DFT results

compound & symmetry & functional & volume [Å³ per atom] \\
\hline
PdIrO$_{4}$ & P2/m, No. 10 & DFT (r2SCAN) & 11 \\
Hf$_{12}$Si$_{13}$ & Pmmn, No. 59 & DFT (r2SCAN) & 17 \\